Formula	Space group	Case	Method	Lowest ω_opt(Γ) (< 0 if imaginary) [1/cm]
Sc₂InGaO₆	P3̄m1, No. 164	-	SevenNet-0 (machine-learned potential)	56.52
tetragonal barium metatitanate	P4mm, No. 99	+1.5% biaxial strain in the (001) plane, other dimensions held	PET-OMAD-S (machine-learned potential)	-205.4
AlB₃N₄	Imm2, No. 44	at 1.5 GPa	PET-MAD-S 1.6+D3(BJ) (machine-learned potential)	-214.6
Ag2VNbO6	Fm-3m	-	MACE-MPA-0 (machine-learned potential)	-255.6
protactinium(V) oxybromide	C2/m, No. 12	+3.6% shear strain between [100] and [010]	CHGNet 0.3.0+D3(BJ) (machine-learned potential)	21.25
Hg₂SeTe	P4̄m2, No. 115	on the lattice of Cd2SeTe	Stillinger-Weber (force field)	58.24
NaTl₃Li₄S₄	P4̄3m, No. 215	-	PET-OMAD-S+D3(BJ) (machine-learned potential)	-77.09
GaAlAs₂	P3m1, No. 156	-	PBEsol	52.06